ilmenite-type ZnTiO$_3$; PBE; mean atomic volume: 10.7 Å³/atom